A C atom (in C5H5; bonded to H and 2 C; C-C 1.36 to 1.47 Å; one of 2 alike) of the adsorbed product of the step MgCp2 → Mg(C5H5)* + C5H5* on clean Si(100)-p(2×2) with buckled dimers (coverage = 0.85/nm2) was studied in PBEsol ΔSCF on r2SCAN+rVV10 geometries (remark: its lab check passed, but had no case like this; the product may have lower forms; less sure, as electrons probably drifted into a level that the hole pulls down), where its E$_B$(C 1s) (adsorbate-free surface E$_{vac}$ = 0, calibrated to one experimental line) equals 289.55 eV.
Within RPBE, a 5-atom Bi cluster on the bare ZrN(100) surface (lowest total energy among the structures sampled, no cluster-surface reaction) (remark: the same calculation in r2SCAN+rVV10 missed its lab check; the program warned about an electronic state; the flat form isn't level) is found to have an adatom detachment energy (one atom, final state an isolated adatom) of -0.23 eV.
Within r2SCAN+rVV10//rev-vdW-DF2, SiH$_4$* dissociation into SiH$_3$* and H* on Si-terminated Mo$_3$Si(110) with 17.7 preadsorbed F atoms per nm² (1.35 nm² surface supercell) (remark: the same calculation in rev-vdW-DF2 missed its lab check on clean surfaces' barriers; the barrier may be too high, as the path starts above the reactants' lowest state; the surface itself rearranges; the layer rearranges into a higher form than its reference, and a lower one may exist) is found to have an E$_a$,app (from the gas-phase reactant) of 2.16 eV.
Within ωB97M-V//ωB97X-D3(BJ), gaseous V(O)Et3 (name: triethyloxovanadium) is found to have an E(cation, rearranged minimum) − E(cation, neutral geometry) of -3.31 eV and an energy of the relaxed anion relative to the anion at the neutral geometry of -0.58 eV.
One impact of a neutral 50 eV Ar atom on Si$_3$N$_4$ (amorphous, with F and NH, rearranged) (incident at 55° from the normal, on a line that passes 0.90 Å from H 0.7 Å above the top and 0.89 Å from N at the top, slab at 0 K) was studied in r2SCAN molecular dynamics (remark: one trajectory, not a mean; a learned potential made the glass), where its energy of the most energetic N recoil in the target equals 11.81 eV, its energy of the most energetic F recoil in the target equals 3.10 eV and its energy of the most energetic H recoil in the target equals 2.32 eV.
Within rev-vdW-DF2, Nb_2 cluster on α-cristobalite SiO$_2$(101) with 4.9 single silanols per nm² (unreacted with the surface) (remark: the same calculation in r2SCAN+rVV10 missed its lab check; rests on an intact structure that is metastable against reacting with the surface) is found to have an energy of the heaped or upright form relative to the flat-lying form of 0.18 eV.
Within PBEsol + Landauer transport, Mn solute at the Σ9 (114)[1-10] STGB in fcc Ir (substitutional (Ir replaced), solute loading 0.8 atoms per nm²) (remark: the same calculation in r2SCAN missed its lab check on pure metals' clean boundaries; a lower structure may exist; what a magnetic solute adds depends strongly on the functional; may not be converged) is found to have a spin-up resistance-area product of 1.13 fΩ m² and a specific resistance, ↓ spin channel only of 1.15 fΩ m².
Within PBEsol on r2SCAN geometries, an interstitial sodium atom at a (0001) single Shockley fault (1SSF) with (4,2) stacking in carborundum (SiC) [P6$_3$mc, No. 186] (6H polytype, Zhdanov symbol read towards the Si-terminated face, charge state q = +1) (remark: not checked against measurements) is found to have an E$_{seg}$ to the most favorable site near the polar fault's center, referenced to the side where the guest is lower in energy (negative = binding) of 0.043 eV.
Within r2SCAN, an additional Br atom in a-Ti$_{35}$Si$_{22}$N$_{43}$ (avg. over cells, site of lowest energy) (remark: a most stable site has a host atom moved to another place, and a lower one may have been missed; a learned potential made the glass) is found to have a distance from Br to the nearest host atom of 2.57 Å and a coordination number of Br of 4.7.
an additional C atom in a-Ta$_4$N$_5$ (single configuration, highest saddle point along the easiest infinite (percolating) pathway, N/Ta/Ta/Ta neighbours at 1.50/2.02/2.06/2.37 Å, no zero-point correction) was studied in RPBE on rescaled r2SCAN geometries (remark: not checked against measurements; a most stable site has a host atom moved to another place, and a lower one may have been missed; an unconverged hop may be higher; for H in metallic glasses such barriers are mostly above the measured ones; a learned potential made the glass), where its diffusion energy barrier equals 3.91 eV.
Within DD-r2SCAN, the Si-vacancy pair (Si$_\text{Al}$–V$_\text{Al}$) in 2H-aluminium nitride (net spin moment: 2 μB for charge +2, 3 μB for charge +1, metastable defect configuration for charge +2) (remark: may be a broken-symmetry spin state; the spin is unsure; the pair isn't bound at some charges; such values missed their lab check) is found to have a photon energy of vertical emission on electron capture at charge +2, if radiative of 5.11 eV and a vertical photoionization energy for hole emission from charge state +2 of 1.54 eV.
The Nb-Sr pair (Nb$_\text{Zr}$–Sr$_\text{Zr}$) in monoclinic zirconium oxide (spin-1/2 center with charge 0 and roughly C1 symmetry) was studied in HSE06 (remark: this charge is never the stable one), where its summed spin population Σρ(Nb) equals 0.00 electrons, its summed spin population Σρ(O) equals 1.02 electrons, its summed spin population Σρ(Sr) equals 0.02 electrons and its summed spin population Σρ(Zr) equals -0.03 electrons.
A Ga atom (neighbours O at 1.87, 1.87, 1.94, 2.01 and 2.01 Å; nearest metal Zn at 2.87 Å) in amorphous In-Ga-Zn oxide (In:Ga:Zn = 1:3:6) (defect-free, quenched sample 7) was studied in HSE06 ΔSCF on r2SCAN geometries (remark: not checked against measurements; a learned potential made the glass), where its Ga 2p chemical shift in binding energy, referenced to the average of all Ga sites in the defect-free film equals -0.24 eV.
The Zn-vacancy pair (Zn$_\text{Ga}$–V$_\text{N}$) in wurtzite gallium(III) nitride [P6$_3$mc, No. 186] (charge +1, spin 1/2, about Cs symmetry, nucleus: Ga with 4 N at 1.93 to 1.98 Å, 3.08 Å from the atom with the most spin, mean of 2 alike) was studied in PBEsol on HSE06 geometries (remark: this charge is never the stable one), where its C$_Q$(⁶⁹Ga) equals 11.0 MHz and its site spin magnetisation (Voronoi-cell integration) equals 0.005 electrons.
Within DD-PBE0 on HSE06 geometries, the Mg-S pair (Mg$_\text{Ga}$–S$_\text{O}$) in β-gallia [C2/m, No. 12] (charge 0, spin 1/2, on the O site with 3 Ga at a mean 1.91 Å and the Ga site with 6 O at a mean 2.00 Å, about C1 symmetry, nucleus: Ga with 5 O at 1.93 to 2.08 Å and 1 S at 2.33 Å, 2.33 Å from the atom with the most spin) (remark: this charge is never the stable one; the isotropic part lacks core polarization) is found to have a Fermi contact term for ⁶⁹Ga of -41.4 MHz and a ⁶⁹Ga anisotropic hyperfine parameter b (A∥ = a + 2b) of -0.80 MHz.
Within PBEsol, the band of the skeletal bend at N bonded to two C and two Ru (mixed with the skeletal bend at Ru bonded to N and 9 Ru; the 3rd highest in wavenumber of 3 such; one mode per cell) at the reacting site before the step NMe2* → MeN=CH2* + H* (earlier: NMe2 is adsorbed alone) on pristine Ru(0001) (1.0 nm² supercell) (remark: such values missed their lab check in r2SCAN+rVV10) is found to have a harmonic wavenumber of 302 cm^-1.
An O atom (bonded to 2 In and 2 Zn at 1.89 to 2.13 Å) in In-Zn-O in the amorphous phase (In:Zn at. ratio 1:2) (quenched structure 7, no defects) was studied in HSE06 on r2SCAN geometries (remark: such values missed their lab check; a learned potential made the glass), where its ¹⁷O QCC (C_Q) equals 2.51 MHz.
An O atom (bonded to 1 In and 2 Zn; 3.09 Å from the defect) at an O vacancy holding one H (charge -1; as H on metal; the missing O was bonded to 1 In and 3 Zn; nearest metals Zn at 1.5 Å, Zn at 1.9 Å, In at 2.2 Å, Zn at 2.7 Å and Zn at 2.9 Å) in In-Zn-O in the amorphous phase (In:Zn at. ratio 1:3) was studied in r2SCAN (remark: such values missed their lab check; a learned potential made the glass; it may ionize in a larger cell; metals trap two of the electrons, and in HSE06 such forms are almost never as stable as charge +1), where its ¹⁷O QCC (C_Q) equals 4.59 MHz and its EFG asymmetry parameter η equals 0.11.
Within r2SCAN, an H atom (neighbours Ga at 1.56 Å (which has 3 O); nearest O at 2.53 and 2.61 Å) at an O vacancy holding one H (charge +1; as H on metal; the missing O was bonded to 2 Ga and 1 Zn; nearest metals Ga at 1.8 Å, Ga at 2.2 Å, Zn at 2.4 Å, Ga at 2.9 Å and Ga at 3.1 Å) in Ga-Zn-O in the amorphous phase (Ga:Zn at. ratio 5:1) (remark: such values missed their lab check, which had only other elements; a learned potential made the glass) is found to have a ²H NMR quadrupolar coupling parameter C_Q of 0.086 MHz and an EFG asymmetry parameter η of 0.03.
Within r2SCAN+rVV10, the band of the wag of SH2 bonded to Zn (mixed with the rock of SH2 bonded to Zn; the higher in wavenumber of 2 such; 2 modes per cell) at the reacting site before the step S-H* + MoO2Cl2 → S-MoO2Cl* + HCl on sphalerite-type ZnS(110) with a 2:1 mix of molecular and dissociated (SH + H) H$_2$S, totaling one molecule per surface Zn (1.2 nm² supercell) is found to have a min. harmonic freq. in the band of 625 cm^-1 and an upper end of the band's harmonic frequency range of 650 cm^-1.
the aqueous cleavage of the Si-O bond of SiF3-OSiH3 (a cluster model of SiO2) by OH⁻ (4 further explicit waters, etchant at 1 mol/L, associative path) was studied in DLPNO-CCSD(T)/CBS//B3LYP-D4 plus ωB97M-V/SMD solvation (remark: this method missed its lab check; in ωB97M-V/SMD it lies below a neighboring minimum, so is no barrier from that side), where its relative free energy of TS3 (2 H transfers, 25 °C, isolated reactants = 0) equals 3.8 kJ mol⁻¹ and its TS4 Gibbs energy ΔG referenced to the separate reactants at 25 °C (transfer of hydrogen) equals -4.0 kJ mol⁻¹.
Within r2SCAN-D4//ωB97X-D3(BJ), the gas-phase protolysis WOF2I2 + HI → WOFI3 + HF (remark: the same calculation in ωB97M-V missed its lab check on transition metals' reaction enthalpies) is found to have a ΔH$_{rxn}$ at 298 K of 47.1 kJ mol⁻¹.
A surface Cu atom (bonded to 9 Cu, and to C of the adsorbate; 0.2 Å above the adsorbate-free surface's top heavy atom) beside the adsorbed product of the step Cu(acac)2 → Cu(acac)* + acac* on bare Cu(111) (coverage 1.14 per nm²) was studied in RPBE ΔSCF on r2SCAN+rVV10 geometries (remark: its lab check passed, but had no case like this; the product may have lower forms), where its Cu 2p3/2 core-level binding energy relative to E$_F$ (calibrated against one experimental peak) equals 932.60 eV and its E$_B$(Cu 2p3/2) − E$_B$(substrate Cu 2p3/2) equals -0.21 eV.
Within HSE06, Ga on P's site in zinc-blende InP [F-43m] (charge -1, spin 1/2, about C1 symmetry, nucleus: In with 1 Ga at 2.52 Å and 3 P at 2.58 to 2.59 Å, 2.52 Å from the atom with the most spin) (remark: the isotropic part lacks core polarization) is found to have a Fermi contact hyperfine parameter a of ¹¹⁵In of -132 MHz and a b(¹¹⁵In) (A∥ = a + 2b) of -1.07 MHz.